| formula | space group | system | experiment | theory | remark | result |
|---|---|---|---|---|---|---|
| Zn₄As₂Se | P6̄m2, No. 187 | - | - | optB88-vdW | - | formation energy -0.2 eV/atom |
| C | - | sheet, +4% uniaxial strain in its plane, at right angles to a shortest lattice vector | - | AM05 | doubtful; without LO-TO splitting | highest zone-center phonon 1534 cm-1 |
| HfZrS₂Se₂ | - | ultrathin sheet, biaxially strained in plane by +0.75% | - | GGA-PBE | - | mean distance to the nearest neighbour 2.610 Å; height between the outermost atoms 3.216 Å; shortest distance from Zr to its first shell of neighbours 2.586 Å; longest distance from Zr to its first shell of neighbours 2.713 Å |
| Hf3VCN3 | I4mm | +1% biaxial strain in the (001) plane, other dimensions held | - | GGA-PBE | doubtful | mean distance to the nearest neighbour 2.192 Å; shortest distance from V to its first shell of neighbours 2.076 Å; longest distance from V to its first shell of neighbours 2.432 Å |
| NaNbSeS | P-6m2 | -0.75% uniaxial strain along [0001] | - | HSE | doubtful: the step to a band edge, which was taken from another method's bands, may not hold here | calculated band gap 1.1 eV |
| MnGe₂ | Fmmm, No. 69 | - | - | GGA-PBEsol | not the ground state | magnetic moment 0.0 μB/atom |
| WS2 | - | sheet | - | HSE | - | calculated band gap 2.3 eV |
| ordered Sn₀.₃₇₅Si₀.₆₂₅ | C2/c, No. 15 | -3.6% strain applied along the [100] axis | - | LDA | - | energy relative to the unstrained cell 12.71 meV/atom; uniaxial stress, positive in tension -4.790 GPa |
| NaVGe₃O₈ | P1̄, No. 2 | - | - | r²SCAN | - | magnetic moment 0.0 μB/atom |
| selenium (Se) | C2/m, No. 12 | at p = 3 GPa | Se (hexagonal (metallic), P3121) at ambient pressure: density 4.79 g/cm³ | r²SCAN | - | lattice constant a 6.741 Å; lattice constant b 3.753 Å; lattice constant c 5.181 Å; density 6.006 g/cm³; mean distance to the nearest neighbour 2.632 Å; shortest distance from Se to its first shell of neighbours 2.611 Å |
| ordered Si₁.₅Ge₀.₅C | P3m1, No. 156 | - | - | r2SCAN+rVV10 | - | volume 14 Å³/atom |
| molybdenum sulfide selenide (MoSeS) | P6̄m2, No. 187 | (0001) biaxial strain, ε = +0.75% | - | PBE+D3(BJ) | - | electron effective mass 0.69 m_e |